{"compound": "hexagonal WN", "space_group": "P63mc", "method": "DFT (PBE)", "density of electronic states g(E) within roughly 0.2 eV on either side of the Fermi level [states/eV per atom]": 0.688, "⟨vF⟩ [10⁵ m/s]": 3.956}
{"compound": "tetragonal La2Sc2PbSi", "space_group": "I4mm", "method": "DFT (PBEsol)", "density of electronic states g(E) within roughly 0.2 eV on either side of the Fermi level [states/eV per atom]": 1.400}
{"compound": "Re2Cr", "space_group": "P-3m1", "system": "-2.4% biaxial strain in the (10-10) plane", "method": "DFT (r2SCAN)", "density of electronic states g(E) within roughly 0.2 eV on either side of the Fermi level [states/eV per atom]": 1.030}
{"compound": "tetragonal Nb2S5", "space_group": "I4/mmm", "method": "DFT (PBE)", "density of electronic states g(E) within roughly 0.2 eV on either side of the Fermi level [states/eV per atom]": 0.434}